Computed values

Q: What does PBEsol give for the (0001) surface of SnO2 [P3121] (12.8 Å film)?
A: The CBM depth below vacuum is 6.0 eV.
Experiment gives SnO2 (P42/mnm) an electron affinity of 4.8 eV.

Task: estimate the LDA result for a sheet of BiSb3SeTe5 [Cm] (2 layers).
Answer: E$_{vac}$ − E$_{VBM}$ 5.0 eV

Task: estimate the AM05 result for MoN$_{2}$Zr [P-6m2, #187].
Answer: formation enthalpy -1.2 eV per atom

Q: What does PBE give for the (11-20) surface of GaAlN2 [P3m1] (4.8 Å film)?
A: The surface energy γ is 2.0 J/m².

Q: What does rVV10 give for Si at a substitutional site (site 1 of 2) in hexagonal graphite (C) (substituted fraction x = 1/36)?
A: The cell parameter a is 2.495 Å, the unit-cell parameter c is 6.781 Å, the ⟨d$_{NN}$⟩ (dopant site, 3-fold coordination) is 1.734 Å and the per-atom volume change ΔV/V$_{0}$ is 2.666 %.

Q: What does PBE give for P substituting for C (site 6 of 6) in SnSi5C6 [P3m1] (1 in 24) (remark: doubtful: it includes the strain energy of another functional's geometry)?
A: The ΔE$_{sub}$ is 1.9 eV.

Q: What does r²SCAN give for the (11-20) ordered In$_{0.5}$Al$_{0.5}$P surface [R3m, #160] (film thickness 8.0 Å)?
A: The E$_{vac}$ − E$_{VBM}$ is 5.7 eV.

Q: What does HSE06 give for ordered CdS$_{0.5}$Se$_{0.5}$ [P3m1, #156]?
A: The computed widest band gap in the vicinity of the Fermi level is 1.668 eV and the computed energy gap between occupied and unoccupied states is 1.668 eV.

Task: estimate the r²SCAN result for the (0 1 0) ordered Hf$_{0.5}$Ti$_{0.5}$Si$_{2}$ surface [Amm2, #38] (film thickness 5.4 Å).
Answer: work function 4.6 eV

Q: What does PBEsol give for Mn substituting for Co in B$_{2}$Co$_{2}$Y [I4/mmm, #139] (substituted fraction x = 1/10)?
A: The ΔE$_{sub}$ is 0.7 eV.

Task: estimate the PBEsol result for a sheet of SnGeBi2Sb2Se8.
Answer: average nearest-neighbor distance 2.776 Å, thickness between the outermost atoms 10.55 Å, cell parameter a 4.036 Å, lattice constant b 7.003 Å, average distance from Bi to its 6 nearest neighbors 2.936 Å and average distance from Sb to its 6 nearest neighbors 2.892 Å

Q: What does PBE give for the (1 1 0) chalcopyrite AgGaS$_{2}$ surface [I-42d, #122] (film thickness 6.1 Å)?
A: The surface energy γ is 0.4 J/m².

Q: What does PET-MAD-S 1.6+D3(BJ) (machine-learned potential) give for Mg substituting for Cu (site 2 of 2) in kesterite Cu$_{2}$S$_{4}$SnZn (substituted fraction x = 1/8)?
A: The ΔE$_{sub}$ is -1.8 eV.

Task: estimate the PBEsol result for a nanosheet of Bi$_{2}$Sb$_{4}$Se$_{9}$.
Answer: CBM depth below vacuum 5.0 eV

Q: What does LDA give for FeIn2O4 [Fd-3m] (remark: doubtful)?
A: The electronic DOS in a window of about ±0.4 eV centered on the Fermi energy is 0.455 states/eV per atom and the spin polarization P close to the Fermi level is -94.31 %.

Q: What does PBE give for double perovskite Cs2AgInBr6 [Fm-3m]?
A: The atomic volume is 36 Å³/atom.

Q: What does MACE-MPA-0 (machine-learned potential) give for Hf$_{3}$O$_{8}$W [C222, #21]?
A: The G$_{H}$ is 44.33 GPa, the Young's modulus (Voigt–Reuss–Hill average) is 121.7 GPa, the highest Γ-point phonon frequency of the simulation cell is 686.1 cm⁻¹, the Poisson's ratio (Voigt–Reuss–Hill average) is 0.373, the speed of sound (longitudinal, polycrystalline) is 5.144 km/s and the polycrystalline transverse sound velocity is 2.318 km/s.

Q: What does r²SCAN give for the (11-20) surface of Al2AsSb [P3m1] (12.5 Å film)?
A: The surface energy γ is 0.6 J/m².

Q: What does PBE give for the (11-20) ordered W$_{0.5}$Mo$_{0.5}$N surface [P3m1, #156] (film thickness 5.8 Å)?
A: The E$_{vac}$ − E$_{VBM}$ is 3.9 eV.

Task: estimate the PBEsol result for Al substituting for Sn in MoSiSn [P3$_{2}$12, #153] (substituted fraction x = 1/9).
Answer: cell parameter a 4.902 Å, unit-cell parameter c 6.933 Å, ⟨d$_{NN}$⟩ (dopant site, 10-fold coordination) 2.696 Å and per-atom volume change ΔV/V$_{0}$ -1.347 %

Q: What does PBEsol give for the (110) surface of BSbO4 [I41/amd] (8.9 Å film)?
A: The CBM depth below vacuum is 6.6 eV.

Q: What does r²SCAN give for ClP$_{7}$Th$_{3}$Y [Cm, #8] (far configuration)?
A: The cell parameter a is 14.54 Å, the lattice constant b is 7.909 Å, the unit-cell parameter c is 11.72 Å and the d$_{min}$(Cl–Cl) is 5.281 Å.

Q: What does RPBE give for the (0 1 0) ordered Sc$_{0.5}$In$_{0.5}$N surface [Pmmn, #59] (film thickness 9.0 Å) (remark: doubtful: it includes the strain energy of another functional's geometry)?
A: The surface energy γ is 0.6 J/m².

Task: estimate the PBEsol result for Sb substituting for Te in Se$_{4}$Te$_{2}$Ti$_{3}$ [P-3m1, #164] (substituted fraction x = 1/8) (remark: doubtful: it includes the strain energy of another functional's geometry).
Answer: ΔE$_{sub}$ 0.9 eV

Q: What does PBEsol give for a nanosheet of BiSSbTe$_{2}$?
A: The E$_{vac}$ − E$_{VBM}$ is 5.2 eV.

Task: estimate the rSCAN result for As substituting for S (next to 3 Cr) in WCrS2Se2 [P3m1] (1 in 8).
Answer: computed energy gap between occupied and unoccupied states 0.000 eV

Task: estimate the PBE result for the (1 0 1) LaMn$_{2}$Si$_{2}$ surface [I4/mmm, #139] (film thickness 11.3 Å).
Answer: average nearest-neighbor distance 2.500 Å, geometric slab thickness excluding atomic radii 10.18 Å and min. internuclear distance 2.321 Å

Q: What does PBE give for the (110) surface of VTaC2 [P4/mmm] (4.3 Å film)?
A: The electronic DOS in a window of about ±0.2 eV centered on the Fermi energy is 0.501 states/eV per atom.

Task: estimate the PBE result for AsGa$_{3}$InSb$_{3}$ [Amm2, #38] (remark: doubtful).
Answer: G$_{H}$ 24.28 GPa, Young's modulus (Voigt–Reuss–Hill average) 62.09 GPa, Poisson's ratio (Voigt–Reuss–Hill average) 0.278, theoretical Vickers hardness (H$_{v}$, empirical model) 3.667 GPa, speed of sound (longitudinal, polycrystalline) 3.857 km/s and polycrystalline transverse sound velocity 2.137 km/s

Q: What does PBEsol give for a sheet of GeSiP2?
A: The E$_{vac}$ − E$_{VBM}$ is 5.7 eV.

Q: What does PBEsol give for a neutral N interstitial defect in Pt (27-atom simulation cell)?
A: The electronic DOS in a window of about ±0.4 eV centered on the Fermi energy is 1.298 states/eV per atom.

Task: estimate the PBEsol result for Sb substituting for Te in ordered GeTe$_{0.25}$Se$_{0.75}$ [R3m, #160] (substituted fraction x = 1/4).
Answer: ΔE$_{sub}$ 0.6 eV